With harmonic transition-state theory on rev-vdW-DF2, we obtain for the reaction HI* → H* + I* on Ru(0001) precovered with 3.1 Me-amd per nm² (1.59 nm² cell, Me-amd: N,N'-dimethylacetamidinate) (remark: this method missed its lab check on clean surfaces' barriers; the saddle is mainly another motion than the bond's breaking) a log10 of the forward rate constant in s⁻¹ (200 °C) of 10.2, a log10 of the forward rate constant in s⁻¹ (300 °C) of 10.5, a log10 of the forward rate constant in s⁻¹ (400 °C) of 10.7 and a log10 of the backward rate constant in s⁻¹ (300 °C, per site at unit coverages) of -8.7. Calculations on NH3* + O* -> NH2* + OH* on Al/Cu-terminated η2 CuAl (001) (lattice parameters b < c < a) with harmonic transition-state theory on r2SCAN+rVV10//rev-vdW-DF2 (remark: the same calculation in rev-vdW-DF2 missed its lab check on barriers; a lower minimum lies just before the saddle) yield a log10 of the forward rate constant in s⁻¹ (200 °C, per site at unit coverages) of 13.0, a log10 of the forward rate constant in s⁻¹ (300 °C, per site at unit coverages) of 13.1 and a log10 of the forward rate constant in s⁻¹ (400 °C, per site at unit coverages) of 13.1.